First-principles data

cyclo[C(CHC)CCHCHCH] adsorbed on Ru(0001)
functional: RPBE//rev-vdW-DF2
remark: the same calculation in rev-vdW-DF2 missed its lab check
formation energy (against CH4(g) and H2(g)): 9.33 eV

Cl interstitial in amorphous In-Ga-O (In:Ga = 3:1), at a site where it rests at charge -1 as a chloride ion, with Cl bonded to In at 2.54 Å, In at 2.60 Å, Ga at 2.61 Å, In at 2.91 Å, In at 2.96 Å, Fermi level at the conduction band minimum, against ½Cl2
functional: HISS
remark: a learned potential made the glass; not checked against measurements; one site in one model
formation energy (charge -1): -0.76 eV